Computed values

Task: estimate the transition-state theory on CCSD(T)//PBE0-D3(BJ) result for the gas-phase reaction BCl2(OtBu) → BCl2(OH) + Me2C=CH2 (remark: not checked against measurements).
Answer: log10(k∞/s⁻¹) at 200 °C -8.4, log10(k∞/s⁻¹) at 300 °C -4.4 and log10(k∞/s⁻¹) at 400 °C -1.6

Task: estimate the LAK on r2SCAN geometries result for an O atom (bonded to 2 Ga and 1 Zn; 2.50 Å from the defect) at interstitial H (charge -1; as H on metal; nearest metals Ga at 1.6 Å, Zn at 1.8 Å, Ga at 3.0 Å, Ga at 3.3 Å and Zn at 3.4 Å) in amorphous In-Ga-Zn oxide (In:Ga:Zn = 1:3:2) (remark: such values missed their lab check; a learned potential made the glass; usually not the lowest form at this charge).
Answer: ¹⁷O quadrupolar coupling constant C_Q 4.84 MHz

Q: What does r2SCAN+rVV10//PBE0-D3(BJ) give for the gas-phase reaction MoF3 → MoF2 + F?
A: The reaction enthalpy Δ$_{r}$H at T = 298 K is 534.6 kJ/mol.

Task: estimate the PBEsol result for wurtzite-structure Al$_{0.83}$Sc$_{0.17}$N with 16.7% of its cation sites occupied by In (relaxed lattice parameters and positions (zero stress), one Al$_{32}$Sc$_{8}$In$_{8}$N$_{48}$ SQS, no configurational averaging) (remark: not checked against measurements).
Answer: lattice constant a 3.248 angstrom and lattice constant c 5.147 angstrom

Q: What does r2SCAN ΔSCF on r2SCAN+rVV10 geometries give for a Cl atom (bonded to 3 W of the surface) of reacted ClF3 (split into Cl (on W) and 3 × F (on W)) on bare W(110) (coverage 0.88 per nm²) (remark: not checked against measurements; other products may be lower)?
A: The shift in Cl 2p3/2 core ionisation energy (binding energy plus adsorbate-free surface work function) relative to chlorine attached to 3 F in ClF$_{3}$ gas is -8.24 eV, the initial-state Cl 2p3/2 CLS vs Cl bonded to 3 F in ClF$_{3}$(g), after adding Φ of the adsorbate-free surface is -4.28 eV and the relaxation contribution to the Cl 2p3/2 chemical shift relative to Cl bonded to 3 F in the free ClF$_{3}$ molecule, after addition of the adsorbate-free substrate's work function is -3.96 eV.

Q: What does PBEsol ΔSCF on r2SCAN+rVV10 geometries give for an N atom (in C4H14HfN3; bonded to 2 C and Hf; one of 2 alike) of the adsorbed product of the step N-Hf(NMe2)3* + NH3 → N-Hf(NH2)(NMe2)2* + HNMe2 (earlier: Hf(NMe2)4 binds at N-H and loses NMe2 as HNMe2) on (0001)-oriented β-Si$_{3}$N$_{4}$ with surface concentrations of 6.0 × 10¹⁴ NH$_{2}$/cm² and 6.0 × 10¹⁴ NH/cm² (coverage 0.67 × 10¹⁴ cm⁻²) (remark: not checked against measurements; the product may have lower forms)?
A: The N 1s ΔBE (ref.: N bound to 2 C and 1 Hf in gaseous Hf[N(CH3)2]4) is -1.78 eV.

Q: What does optB88-vdW//rev-vdW-DF2 give for SiCl4 adsorbed on Co(0001) (remark: the same calculation in rev-vdW-DF2 missed its lab check)?
A: The energy of adsorption (negative = exothermic) is -0.55 eV and the formation energy taking HCl(g), SiH$_{4}$(g) and H$_{2}$(g) as reference states is -3.81 eV.

Task: estimate the rev-vdW-DF2//r2SCAN+rVV10 result for the reaction SiH(NMe2)3 → Si(NMe2)3* + H* (SiH(NMe2)3 = tris(dimethylamino)silane) on bare Cu(111) (0.88 nm² cell) (remark: r2SCAN+rVV10 missed its lab check on barriers).
Answer: transition-state energy relative to the adsorbed state 0.20 eV and ΔE‡ relative to the separated reactants -0.55 eV

Q: What does r²SCAN give for the Ta-vacancy pair ($\mathrm{Ta_{Ir}}$–$\mathrm{V_{Ir}}$) in fcc iridium (in the energetically most favorable arrangement on its migration route) (remark: a rival form or path lies close; the same calculation in PBEsol missed its lab check)?
A: The minimum principal component of the elastic dipole tensor (positive = expansive) is -8.5 eV, the middle principal value of the elastic dipole tensor P$_{ij}$ (positive = expands the crystal) is -4.7 eV and the maximum eigenvalue of the elastic dipole tensor P$_{ij}$ (positive = expansive) is -4.4 eV.

Q: What does PBEsol give for GaPd$_{5}$P [P4/mmm, #123] (crystal structure from r2SCAN) (remark: the lattice has imaginary phonons at 295 K in one or more functionals)?
A: The resistivity–mean free path product for transport along a, constant-λ approximation is 44.9 ×10⁻¹⁶ Ω m², the ρ₀λ product along c (constant mean free path approximation) is 28.6 ×10⁻¹⁶ Ω m² and the ρ×λ figure of merit (constant mean free path, from the isotropic average of the conductivity tensor) is 37.7 ×10⁻¹⁶ Ω m².

Task: estimate the r2SCAN+rVV10 result for wurtzite Al0.75Sc0.25N with B on 4.17% of the cation sites (stress-free, one quasi-random Al34Sc12B2N48 cell) (remark: this method missed its lab check).
Answer: k$_{t}$^2 15.0 %

Task: estimate the harmonic transition-state theory on rev-vdW-DF2 result for the reaction ring-C6* → chain-C6* on Si-terminated CoSi2(111) (chain-C6: a chain of bare carbon atoms, ring-C6: a ring of bare carbon atoms) (remark: this method missed its lab check on barriers; the surface itself rearranges).
Answer: log10 k$_{b}$(300 °C) in s⁻¹, backward reaction -5.3

Q: What does ωB97M-V//ωB97X-D3(BJ) give for the dissociation of IrCl3(NH2)⁻ into IrCl2(NH2)⁻ and Cl in the gas phase (remark: not checked against measurements; a ground state's spin is unsure)?
A: The ΔE$_{diss}$(0 K) is 3.82 eV.

Task: estimate the optB88-vdW//r2SCAN+rVV10 result for the reaction MoF6 → MoF6* (between the inhibitors) at a full inhibitor layer of butanal (bound by butanal → C4H7O* + ½ H2; 5.6 per nm²) on TiN(100) (clean surface) (in-plane cell area 1.78 nm²) (remark: not checked against measurements; the top may be a constrained point on the way into the layer).
Answer: ΔE‡ relative to the separated reactants -0.68 eV

Task: estimate the r2SCAN+rVV10 result for AlN (wurtzite), Zr content 6.25% of cation sites, compensating cation vacancies 2.08% of cation sites (fully relaxed, single Al$_{44}$Zr$_{3}$N$_{48}$ SQS, single domain) (remark: not checked against measurements).
Answer: stiffness matrix element C11 369 GPa, stiffness matrix element C12 143 GPa, stiffness matrix element C13 112 GPa, stiffness matrix element C33 319 GPa and stiffness matrix element C44 114 GPa

Task: estimate the RPBE//rev-vdW-DF2 result for the CHCHCCCHO adsorbate on Mo(321) (remark: the same calculation in rev-vdW-DF2 missed its lab check).
Answer: formation energy taking CH$_{4}$(g), H$_{2}$O(g) and H$_{2}$(g) as reference states 5.56 eV